When HF-induced Ge-Ge bond breaking in GeH2(GeH3)-GeH3 (a germanium cluster model) in water (cluster-continuum, 1 added explicit waters, etchant at 1 M, direct pathway without adduct intermediate) is calculated with ωB97M-V/C-PCM//B3LYP-D4 (remark: this method missed its lab check; the change with temperature is unreliable; ωB97M-V's barriers for Ge and SiGe are far above those from measured etch rates), the log10 of the reaction rate per bond in 1/s from the Eyring equation at 80 °C with 1 M etchant is -21.7.
When F⁻-assisted aqueous-phase H2O2 oxidation of Ge-H in GeH3-H (1 mol dm⁻³ preassociated etchant, 3 further water molecules treated explicitly, oxidation in one elementary step) is calculated with PBE0-D3(BJ)/SMD//B3LYP-D4 (remark: this method missed its lab check; the change with temperature is unreliable; another saddle is lower in this method; ωB97M-V's barriers for Ge and SiGe are far above those from measured etch rates), the log10 of the Eyring rate constant per bond (s⁻¹) at 80 °C and 1 M preassociated etchant is -10.9.
We ran ωB97M-V/C-PCM//B3LYP-D4 on the combined attack of HF and H3O⁺ on a MoO2(OH)-OMoO2OH cluster representing MoO3 with Mo–O bond rupture in aqueous medium (route starting with metal binding of the new group, in 1 M pre-associated etchant with 3 extra explicit solvent waters) (remark: this method missed its lab check; the change with temperature is unreliable; rough, as its top isn't a saddle; the metal has fewer neighbors than in many solids, so may react far more easily than its film; the metal may hold too few waters; ωB97M-V's barriers on metals are below measured ones; forms with a further bridge, which can be much lower, were left out) and found that its log10 of the Eyring rate constant per bond (s⁻¹) at 80 °C and 1 M preassociated etchant is 5.3.
We ran LC-ωPBE-D3(BJ)/SMD//B3LYP-D4 on aqueous Si-O scission with OH⁻ as the etching species (Si(OH)F2-OSiH3 cluster for SiO2) (plus 4 explicit H2O, etchant conc. 1 M, proceeding associatively) (remark: this method missed its lab check; the change with temperature is unreliable) and found that its log10 of the reaction rate per bond in 1/s from the Eyring equation at 80 °C with 1 M etchant is 2.8.
When neutral Si–Ge bond hydrolysis in SiH2(GeH3)–GeH3 (SiGe cluster model) in water (4 additional explicit water molecules, pure water, direct pathway without an adduct) is calculated with r2SCAN-D4/SMD//B3LYP-D4 (remark: this method missed its lab check; the change with temperature is unreliable; ωB97M-V's barriers for Ge and SiGe are far above those from measured etch rates), the log10(k_Eyring/s⁻¹) per bond at 80 °C in pure water is -5.8 and the log10(k_Eyring/s⁻¹) per bond at 160 °C in pure water is -4.1.
We ran LC-ωPBE-D3(BJ)/SMD//B3LYP-D4 on the aqueous cleavage of the Ge-O bond of Ge(OH)3-OSiH3 (a cluster model of SiGe's oxide) by oxalic acid (plus 3 explicit H2O, etchant conc. 1 M, proceeding associatively) (remark: this method missed its lab check; the change with temperature is unreliable) and found that its log10 of the reaction rate per bond in 1/s from the Eyring equation at 80 °C with 1 M etchant is 2.9.
When the aqueous cleavage of the Si-Ge bond of SiH2(OH)-GeH3 (a cluster model of SiGe) by water (helped by NH3) (3 further explicit waters, etchant at 1 mol/L, associative path) is calculated with r2SCAN-D4/SMD//B3LYP-D4 (remark: this method missed its lab check; the change with temperature is unreliable; ωB97M-V's barriers for Ge and SiGe are far above those from measured etch rates), the log10 of the reaction rate per bond in 1/s from the Eyring equation at 80 °C with 1 M etchant is 5.3.
We ran r2SCAN-D4/SMD//B3LYP-D4 on aqueous-phase rupture of the Si–H bond of Si(OH)3-H by the HF2⁻ anion, with the NH4⁺ cation (3 additional explicit water molecules, 1 M preassociated etchant, associative pathway) (remark: this method missed its lab check; the change with temperature is unreliable) and found that its log10 of the Eyring rate constant per bond (s⁻¹) at 80 °C and 1 M preassociated etchant is 4.2.